Simulation summary

| formula | symmetry | functional | result |
|---|---|---|---|
| C<sub>6</sub>H<sub>18</sub>Cl<sub>2</sub>MnN<sub>18</sub>O<sub>4</sub> | P3 | r2SCAN+rVV10 | N 2p electron count per atom (filled states) 3.5; normalized first moment of the occupied N 2p projected density of states about the VBM -6.14 eV; H 1s electron count per atom (filled states) 0.5; normalized first moment of the occupied H 1s projected density of states about the VBM -8.38 eV; Cl 3p electron count per atom (filled states) 3.5; normalized first moment of the occupied Cl 3p projected density of states about the VBM -3.58 eV |
| TbMnInBr<sub>6</sub> | P-31c | r2SCAN+U+rVV10 | Tb 5d electron count per atom (filled states) 1.7; Mn 3d electron count per atom (filled states) 5.2; normalized first moment of the occupied Mn 3d projected density of states about the VBM -3.90 eV; In 5s electron count per atom (filled states) 2.0; normalized first moment of the occupied In 5s projected density of states about the VBM -2.24 eV; In 5p electron count per atom (filled states) 0.8 |